HSE06@PBE run on tetragonal Rb2Na2OBr2 (space group I4/mmm, No. 139) finished: calculated band gap = 2.44 eV